Computed values

ZnMe2 adsorbed on amorphous InGaZnO4 with 6.9 OH per nm² (molecular adsorption, coverage 0.86 nm⁻²) was studied in r2SCAN+rVV10 (remark: not checked against measurements; one small patch, and a learned potential made the glass; the surface is metastable, as it has a lower form), where its adsorption energy E_ads (negative = exothermic) equals -1.02 eV.

atomic N adsorbed on fluorinated rutile TiO2(110), with 5.2 terminal F and 5.2 bridging F per nm² (0.87/nm² coverage) was studied in rev-vdW-DF2//r2SCAN+rVV10 (remark: not checked against measurements; depends on the slab's thickness; the surface is metastable, as it has a lower form), where its adsorption energy E_ads (negative = exothermic) equals -0.58 eV and its adsorption energy per half N2 molecule consumed, free N2 as reference equals 4.57 eV.

MoCl5 adsorbed on Mo(110), with half a layer of O in threefold hollows (2×1) (coverage 0.89 per nm², intact) was studied in rev-vdW-DF2 (remark: not checked against measurements; partly dissociated, with a bond stretched by over 18%; at best metastable, as a reacted form is lower in r2SCAN+rVV10), where its adsorption energy E_ads (negative = exothermic) equals -1.96 eV.

adsorption system of MoO2Cl2 on hydroxylated ZrO2(-111) (monoclinic phase), 4.5 bridging OH nm^-2 (molecular adsorption, coverage 0.75 nm⁻²) was studied in ωB97M-V//r2SCAN+rVV10 (remark: not checked against measurements; a bond of the surface opens), where its adsorption energy E_ads (negative = exothermic) equals -2.68 eV.

Within RPBE-D3//r2SCAN+rVV10, atomic H on clean non-crystalline HfO2 (0.84/nm² coverage) (remark: not checked against measurements; one small patch, and a learned potential made the glass) is found to have an adsorption energy E_ads (negative = exothermic) of -1.50 eV and an adsorption energy per half H2 molecule consumed, free H2 as reference of 0.79 eV.

Within ωB97M-V//r2SCAN+rVV10, aniline adsorbed on amorphous SiO2 with 2.1 OSiMe3 and 2.1 OH per nm² (molecular adsorption, coverage 0.69 nm⁻²) (remark: not checked against measurements; distant slab atoms move, so it may depend on the cell's size; one small patch, and a learned potential made the glass; the surface is metastable, as it has a lower form) is found to have an adsorption energy E_ads (negative = exothermic) of -0.88 eV.

Within rev-vdW-DF2, N2H4 adsorbed on Rh(111) precovered with 7.9 NH per nm² (1.01 nm² cell) (remark: this method missed its lab check on clean surfaces; the layer rearranges into a higher form than its reference, and a lower one may exist) is found to have an E_ads (negative if bound) of -0.54 eV and a change in adsorption energy relative to the clean surface (positive = weaker binding) of 1.03 eV.

3-hexyne adsorbed on W(110), with half a layer of O in threefold hollows (2×1) (molecular adsorption, coverage 0.88 nm⁻²) was studied in r2SCAN+rVV10 (remark: not checked against measurements; a bond of the surface opens), where its adsorption energy E_ads (negative = exothermic) equals -3.89 eV.

Within r2SCAN+rVV10, C2H4 adsorbed on β-Si3N4(0001) with 6.0 NH2 and 6.0 NH per nm² (coverage 0.67 per nm², intact) (remark: not checked against measurements) is found to have an adsorption energy E_ads (negative = exothermic) of -0.23 eV.

Within HSE06-D3//r2SCAN+rVV10, CF3COOH adsorbed on Si0.5Ge0.5(100)-(2×1), with one H on each dimer atom (coverage 0.82 per nm², intact) (remark: not checked against measurements; one random arrangement of the alloy; at best metastable, as a reacted form is lower in r2SCAN+rVV10) is found to have an adsorption energy E_ads (negative = exothermic) of -0.36 eV.

Within r2SCAN+rVV10//rev-vdW-DF2, the SiO/Ru(10-11) adsorption system (remark: the same calculation in rev-vdW-DF2 missed its lab check) is found to have an E_ads (negative if bound) of -4.05 eV and a reaction energy to form it from the gases H2O, SiH4 and H2 of -2.29 eV.

Within r2SCAN+rVV10//rev-vdW-DF2, Ni(acac)2 adsorbed on Al/Ni-terminated NiAl(110) precovered with 21.9 Ni per nm² (1.64 nm² cell, acac: acetylacetonate) (remark: the same calculation in rev-vdW-DF2 missed its lab check on clean surfaces; may include the slab's own magnetism; the program warned about an electronic state) is found to have an E_ads (negative if bound) of -3.41 eV.